Compound; Space group; System; Theory; Remark; Net moment [μB/atom]; measured
MgOsO4; -; (010) film, about 13 Å thick ({110} on the underlying tetragonal axes), with S for the outermost O; DFT (PBEsol); -; 0.1; -
cubic Al2 Mn1 V1(1 1 0) surface; F4̄3m; 12.4-Å-thick slab; DFT (PBEsol); -; 0.1; -
tetragonal Co1 Ir1(0 0 1) surface; I4₁/amd; 3.7-Å-thick slab; PBEsol+SOC; doubtful; 0.7; -
EuFCl; P4/nmm; (100) surface, 4.0 Å film; DFT (r2SCAN); -; 2.3; -
hexagonal Fe3 Ru1 Ta2(101̄0) surface; P6₃/mmc; 4.1-Å-thick slab; HSE12; -; 1.4; -
rhombohedral Ac1 Cu1 F6(112̄0) surface; R3̄m; 10.7-Å-thick slab; vdW-DF2; -; 0.2; -
Ge1 La1 Ta1; -; (100) film, ≈8-Å-thick layer with the outermost La substituted by Ce, indices in the ordered crystal's lattice basis; DFT (r2SCAN); -; 0.2; -
TmCo2Ge2; I4/mmm; -; DFT (r2SCAN); -; 0.3; -
tetragonal Co5 Rh4; I4/mmm; -; WC; -; 1.0; -
monoclinic Cu1 Fe1 Ni1 Pd8; Cm; -; HSE12s; doubtful: the cells may be in different spin or electronic states, so their differences needn't come from the stated change; 0.6; -
orthorhombic Cr2 Mn1 O8 W1(0 1 0) surface; Cmmm; 9.6-Å-thick slab; DFT (r2SCAN); not the ground state; 0.8; -
Fe1 Sc1 Si1; -; (100) film, ≈10-Å-thick layer with the outermost Fe substituted by Mn, indices in the ordered crystal's lattice basis; DFT (r2SCAN); doubtful: the cell isn't fully relaxed; 0.7; -
trigonal Co2 Ga3 Ni1(101̄0) surface; P3̄m1; 3.5-Å-thick slab; DFT (r2SCAN); -; 0.5; -
YMn2B2; I4/mmm; (100) surface, 5.1 Å film; DFT-LDA; -; 0.6; -
tetragonal Al3 Fe4 Ta1(1 1 0) surface; P4/mmm; 4.1-Å-thick slab; hybrid DFT (HSE06); -; 1.2; -
NpSeO5; P21/m; sheet, 1 layer; rVV10; -; 0.1; -
Fe3 Pt2; -; (001) film, roughly 9 Å in thickness, a {100} face of the cubic parent, outermost iron substituted with cobalt; DFT (r2SCAN); -; 1.6; -
tetragonal F1 Mn1 Ra1 Sb1(1 0 0) surface; P4/nmm; 9.0-Å-thick slab; DFT (PBEsol); not the ground state; 0.8; -
tetragonal Cs2 F4 V1(1 0 0) surface; I4/mmm; 10.6-Å-thick slab; r2SCAN+D3(BJ)-ATM; not the ground state; 0.4; -
monoclinic Ni4 O5 Zn1(1 0 0) surface; C2/m; 8.5-Å-thick slab; hybrid DFT (HSE06); not the ground state; 0.4; -
tetragonal B2 Co1 Fe2(1 0 1) surface; P4/mbm; 3.8-Å-thick slab; hybrid DFT (HSE06); -; 1.4; -
tetragonal triiron aluminide; I4/mmm; -; GAM; -; 1.8; Fe3Al (Fm-3m): saturation moment per atom 1.3 μB
cubic Co8 Ga4 Nb3 Ta1; Pm3̄m; -; BEEF-vdW; -; 0.5; -
rhombohedral Co1 Fe1 Ni3(112̄0) surface; R3m; 7.4-Å-thick slab; DFT-LDA; -; 1.3; -